ordered Sc0.8In0.2N in R-3m by PBEsol -> calculated band gap 0.38 eV
ordered RuGe0.25Si0.75 in R3, under biaxial strain of +3.6% in the (11-20) plane, other dimensions fixed by r2SCAN0 (remark: doubtful: the step to a band edge, which was taken from another method's bands, may not hold here) -> calculated band gap 1.34 eV